Compound	Symmetry	Case	Theory	Remark	Substitution energy E_sub [eV]
AgCs4I3	Cmmm, No. 65	Se replacing I (Se_I) (site 2 of 2), 1 out of 12	DFT-PBEsol	-	2.45
V3Fe	Pm-3n	Ni substituting for Fe, 1 in 8	DFT-PBEsol	-	-0.02
NiCr3	Pm-3n, No. 223	Pt replacing Ni (Pt_Ni), 1 out of 8	DFT-PBEsol	-	-0.30
RhScLaSi2	I-4m2, No. 119	Sn replacing Si (Sn_Si), 1 out of 10	DFT-PBEsol	-	0.66
velikite (SnHgCu2S4)	-	As replacing Sn (As_Sn), 1 out of 4	rMS-RPBEl	doubtful: it includes the strain energy of another functional's geometry	1.47
ZnLa2BaO5	I4/mcm, No. 140	Ga replacing Zn (Ga_Zn), 1 out of 4	PBEsol+D3(BJ)	doubtful: it includes the strain energy of another functional's geometry	1.08
Tl2Au4S3	Pmmn	Cd substituting for Au (site 2 of 2), 1 in 16	DFT-HSE06	doubtful: it includes the strain energy of another functional's geometry	0.69
Al5GaSrBa4	P-6m2, No. 187	Zn replacing Ga (Zn_Ga), 1 out of 4	SevenNet-l3i5 (machine-learned potential)	-	0.31
IrLa2Ge3	P6/mmm, No. 191	Pd replacing Ir (Pd_Ir), 1 out of 4	r²SCAN+D3(BJ)+SOC	-	-0.41
ordered In0.25Al0.75P0.25As0.75	Pmm2, No. 25	Mg replacing In (Mg_In), 1 out of 4	DFT-r2SCAN	-	0.19
TiSi2-type Al2Ru	-	Nb replacing Ru (Nb_Ru), 1 out of 8	DFT-PBEsol	doubtful	2.83
ordered AgInS0.5Te1.5	C2, No. 5	O replacing S (O_S), 1 out of 4	MACE-MPA-0 (machine-learned potential)	-	-0.75
V2TiMoO8	Cmm2	N substituting for O (site 3 of 4), 1 in 16	r²SCAN+D3(BJ)-ATM	doubtful: it includes the strain energy of another functional's geometry	3.42
ruthenia	Pa-3, No. 205	Ni replacing Ru (Ni_Ru), 1 out of 16	DFT-PBEsol	-	0.95
TiMnCoPt	F-43m	Hf substituting for Ti, 1 in 8	optPBE-vdW	doubtful: it includes the strain energy of another functional's geometry	-0.07
ordered Sn0.5Ge0.5O2	Cmmm, No. 65	As replacing O (As_O) (next to 2 Ge and 1 Sn), 1 out of 16	DFT-PBEsol	-	6.35
WC-type zirconium monotelluride	-	Na replacing Zr (Na_Zr), 1 out of 18	DFT-r2SCAN	-	1.21
Al7P6As	Imm2	Si substituting for Al (site 1 of 4), 1 in 14	MS-B86bl	doubtful: it includes the strain energy of another functional's geometry	2.03
InKS	Cmcm, No. 63	As replacing S (As_S), 1 out of 12	DFT-HSE06	doubtful: it includes the strain energy of another functional's geometry	1.89
La5NS4	C2/m, No. 12	Gd replacing La (Gd_La) (site 2 of 3), 1 out of 15	DFT-PBEsol	-	0.01
ordered In0.25Ga0.5Al0.25As	Pmm2, No. 25	Fe replacing Ga (Fe_Ga) (site 1 of 2), 1 out of 8	DFT (LDA)	doubtful: it includes the strain energy of another functional's geometry	2.16
In6GaAs7	Cm	Te substituting for As (site 3 of 7), 1 in 21	MACE-MPA-0 (machine-learned potential)	-	0.12
ordered Ba0.25Sr0.75ZrO3	Pm, No. 6	Sn replacing Zr (Sn_Zr) (site 1 of 2), 1 out of 8	r²SCAN+D3(BJ)-ATM	doubtful: it includes the strain energy of another functional's geometry	5.37
CuBa2O3	Immm, No. 71	Hf replacing Cu (Hf_Cu), 1 out of 5	DFT-HSE06	-	-6.50
GaRu2B	C2/c, No. 15	Cu replacing Ru (Cu_Ru), 1 out of 12	r²SCAN+SOC	doubtful: it includes the strain energy of another functional's geometry	1.25
ZnCa5O6	C2/m, No. 12	Na replacing Ca (Na_Ca) (site 3 of 3), 1 out of 20	WC	doubtful: it includes the strain energy of another functional's geometry	4.83
YSc3Sb4	Cmmm	Zr substituting for Sc (site 1 of 2), 1 in 12	N12	doubtful: it includes the strain energy of another functional's geometry	0.32
thortveitite-type YPS	-	Ca replacing Y (Ca_Y), 1 out of 6	DFT-r2SCAN	-	4.37
MoTaS2Se2	P3m1, No. 156	Sb replacing Se (Sb_Se) (site 1 of 4), 1 out of 12	DFT (LDA)	doubtful: it includes the strain energy of another functional's geometry	1.94
TlLiCs2Cl6	Fm-3m, No. 225	Na replacing Li (Na_Li), 1 out of 4	MACE-MPA-0 (machine-learned potential)	-	-0.10
SnRu2U2	P4/mbm, No. 127	Zn replacing Sn (Zn_Sn), 1 out of 6	LDA+SOC	doubtful: it includes the strain energy of another functional's geometry	0.94
Ca2IrNi4Sb3	C222	Fe substituting for Ni (site 3 of 3), 1 in 12	DFT-HSE06	doubtful: it includes the strain energy of another functional's geometry	-0.39